- InGaZnO4 in the amorphous phase, O atom (bonded to 3 In; 3.81 Å from the defect) at an O vacancy (charge 0; the missing O was bonded to 2 In and 1 Ga; nearest metals Ga at 1.7 Å, In at 1.9 Å, In at 2.7 Å, In at 3.5 Å and In at 3.6 Å): HSE06 on r²SCAN geometries (remark: such values missed their lab check; a learned potential made the glass) ¹⁷O QCC (C_Q) 4.84 MHz
- amorphous In-Ga-Zn-O (In:Ga:Zn = 1:3:2), O atom (bonded to 2 In and 1 Ga at 1.80 to 2.20 Å), defect-free, quenched sample 5: r2SCAN (remark: such values missed their lab check; a learned potential made the glass) ¹⁷O QCC (C_Q) 4.29 MHz, quadrupole asymmetry parameter η 0.29